{"formula": "amorphous form of InGaZnO₄", "case": "In atom (neighbours O at 2.09, 2.12, 2.20 and 2.27 Å; H at 1.82 Å; nearest metal Zn at 3.02 Å; 1.82 Å from the defect) at interstitial H (charge -1; as H on metal; nearest metals In at 1.8 Å, In at 2.0 Å, Ga at 2.7 Å, Zn at 2.7 Å and Zn at 3.0 Å)", "xc": "LAK ΔSCF on r²SCAN geometries", "remark": "not checked against measurements; a learned potential made the glass; usually not the lowest form at this charge; includes a lasting rearrangement of the glass; without the cell's charged background, about 0.2 eV higher per unit of positive charge", "In 3d core-level binding energy shift relative to the In average in the defect-free film [eV]": 0.24}